Calculated properties

When an added Mg atom in a-W36Si14N50 (initially placed in the largest voids and relaxed, averaged over sites) is calculated with r²SCAN (remark: a learned potential made the glass), the Bader effective charge of Mg at the easiest hop's saddle, positive for electron loss is 1.70 e, the Bader atomic volume of Mg at the saddle point of the lowest-barrier jump is 5.5 Å3, the Mg magnetic moment at the saddle point of the easiest hop is 0 Bohr magnetons and the d_min(Mg–X), X = any atom, at the lowest-energy-barrier saddle point is 2.00 Å.
When a Mg atom (in C5H5Mg; bonded to 5 C, and to 2 Ge of the surface) of the adsorbed product of the step MgCp2 → Mg(C5H5)* + C5H5* on unpassivated germanium (100) in the p(2×2) tilted-dimer structure (surface coverage 0.78 nm⁻²) is calculated with r2SCAN on r2SCAN+rVV10 geometries (remark: the product may have lower forms), the Bader atomic charge q(Mg) in the electronic ground state is 1.57 e, the Bader charge on Mg in the core-hole state, including the charge of the hole is 1.50 e and the adsorbate Bader electron gain in the core-hole state (overstates charge transfer) is 0.75.
When an added Mg atom in a-Hf41Si11N48 (initially placed in the largest voids and relaxed, averaged over sites) is calculated with r²SCAN (remark: a learned potential made the glass), the net Bader charge on Mg in the relaxed resting position is 1.63 e, the V_Bader(Mg) at the energy minimum is 5.7 Å3, the magnetic moment of Mg at rest is 0 Bohr magnetons and the nearest-neighbour distance from Mg at its equilibrium position is 2.07 Å.
We ran r²SCAN on vacancy-mediated Mg diffusion in HfC (hafnium monocarbide) [Fm-3m] (occupying the Hf lattice site, associated with a missing Hf atom) and found that its net atomic charge of Mg from Bader analysis, lowest-energy state is 1.67 e, its local magnetic moment on Mg in the most stable configuration is 0.04 Bohr magnetons, its relaxation volume in the lowest-energy state is 2.0 Å3 and its shortest Mg-C distance in the lowest-energy state is 2.26 Å.
We ran r²SCAN on the Hf-Mg pair (Hf_Ga–Mg_Ga) in monoclinic gallium(III) oxide (charge 0, on the Ga site with 6 O at 1.94 to 2.07 Å, atom: Mg with 6 O at 1.99 to 2.19 Å, part of the defect) and found that its ground-state q_Bader(Mg) is 1.69 e.
When Cl on O's site next to Mg on Al's site in alpha-Al2O3 [R-3c] (charge 0, atom: Mg with 5 O at 1.87 to 2.21 Å and 1 Cl at 2.29 Å, part of the defect) is calculated with r²SCAN, the ground-state q_Bader(Mg) is 1.65 e.
When an added Mg atom in a-TaB2 (initially placed in the largest voids and relaxed, averaged over sites) is calculated with r²SCAN (remark: a learned potential made the glass), the Bader effective charge of Mg at the easiest hop's saddle, positive for electron loss is 1.60 e, the Bader atomic volume of Mg at the saddle point of the lowest-barrier jump is 4.7 Å3, the Mg magnetic moment at the saddle point of the easiest hop is 0 Bohr magnetons and the d_min(Mg–X), X = any atom, at the lowest-energy-barrier saddle point is 2.13 Å.
When a Mg-for-Ni substitution in Ni3Si (trinickel silicide) [Pm-3m] is calculated with r²SCAN, the q_Bader(Mg) is 1.60 e, the Mg magnetic moment is 0 Bohr magnetons, the relaxation volume ΔV_rel is 5.8 Å3, the minimum Mg-Ni distance is 2.47 Å and the minimum Mg-Si distance is 2.60 Å.